formula; case; method; remark; result
InGaZnO4 in the amorphous phase; "O atom (neighbours Zn at 1.96 Å (which has 4 O), In at 2.15 Å (5 O), In at 2.16 Å (5 O), Zn at 2.36 Å (6 O); H at 2.26 Å; 2.26 Å from the defect) at interstitial H (charge 0; as H on metal; nearest metals Zn at 1.7 Å, Zn at 1.8 Å, In at 2.4 Å, Zn at 2.5 Å and In at 3.2 Å)"; HSE06 on r²SCAN geometries; "a learned potential made the glass; this form is never the stable one in HSE06"; "s-projected atomic spin population (PAW sphere) 0.005 electrons; atomic p spin population (PAW sphere) 0.170 electrons"
amorphous InZnO_x (In/Zn = 1/5); "H atom (neighbours Zn at 1.67 Å (which has 4 O), Zn at 1.74 Å (3 O); nearest O at 2.39 and 2.40 Å) with the most spin in its sphere at interstitial H (charge 0; as H on metal; nearest metals Zn at 1.7 Å, Zn at 1.7 Å, Zn at 2.4 Å, Zn at 2.5 Å and Zn at 2.9 Å)"; LAK on r²SCAN geometries; "a learned potential made the glass; the structure isn't a minimum in HSE06; this form is never the stable one in HSE06"; s-projected atomic spin population (PAW sphere) 0.159 electrons
amorphous phase of In-Ga-Zn-O with 1:3:6 cation stoichiometry; "In atom (neighbours O at 2.00, 2.09, 2.19, 2.22 and 2.25 Å; nearest metal Zn at 3.02 Å; 3.99 Å from the defect) at interstitial H (charge 0; as H on metal; nearest metals Zn at 1.8 Å, Zn at 1.8 Å, Zn at 2.1 Å, Zn at 2.4 Å and Ga at 3.0 Å)"; r2SCAN meta-GGA; "a learned potential made the glass; the structure isn't a minimum in HSE06; this form is never the stable one in HSE06"; "s-projected atomic spin population (PAW sphere) -0.002 electrons; atomic p spin population (PAW sphere) -0.001 electrons; d component of the site-projected spin magnetisation (PAW sphere) 0.001 electrons"
amorphous GaZnO_x (Ga/Zn = 1/5); "Zn atom (neighbours O at 1.89, 1.96, 2.06 and 2.15 Å; nearest metal Zn at 2.69 Å; 4.09 Å from the defect) at interstitial H (charge 0; as H on metal; nearest metals Zn at 1.6 Å, Zn at 1.7 Å, Zn at 2.6 Å, Zn at 2.7 Å and Ga at 3.3 Å)"; HSE06 on r²SCAN geometries; "a learned potential made the glass; the structure isn't a minimum in HSE06; this form is never the stable one in HSE06"; "s-projected atomic spin population (PAW sphere) -0.002 electrons; atomic p spin population (PAW sphere) -0.001 electrons; d component of the site-projected spin magnetisation (PAW sphere) 0.008 electrons"